L12 Ni3Ge, Bi atom occupying a Ge lattice site (Bi_{Ge}), 1-in-8 replacement
functional: DFT-LDA
DOS within ~0.4 eV of EF: 0.654 states/eV per atom

SnZnGe2O6 in R3
functional: DFT (PBEsol)
DOS within ~0.4 eV of EF: 0.130 states/eV per atom

Zr3IrRhAuZn3 in P3, neutral Rh-on-Zr antisite defect (Rh_{Zr}), supercell size: 27 atoms
functional: DFT (r2SCAN)
DOS within ~0.4 eV of EF: 0.550 states/eV per atom

Hf5Ga in Cmmm, Pb atom occupying a Ga lattice site (Pb_{Ga}), 1-in-6 replacement
functional: r2SCAN+SOC
DOS within ~0.4 eV of EF: 0.964 states/eV per atom